formula & system & method & remark & ΔEf(min) + ΔEm(long-range) for charge state +1 [eV] \\
\hline
amorphous indium tin zinc oxide (In:Sn:Zn = 1:1:1 in atomic ratio) with interstitial hydrogen & averaged over samples, EF at the CBM, relative to ½H2 & HSE06 & a learned potential made the glass; the activation energy is too high, to judge by measurements on In-Ga-Zn oxides & -0.07 \\
amorphous indium gallium magnesium oxide (In:Ga:Mg = 1:1:1 in atomic ratio) with interstitial hydrogen & model 6 (154 atoms/cell), Fermi level at EC, reservoir ½H2 & r2SCAN & a learned potential made the glass; the activation energy is too high, to judge by measurements on In-Ga-Zn oxides & 0.50 \\
a-Ga2O3 with interstitial H & model 3 (180 atoms/cell), Fermi level at EC, reservoir ½H2 & HSE06 (relaxed in HSE06) & a learned potential made the glass; the activation energy is too high, to judge by measurements & 0.87 \\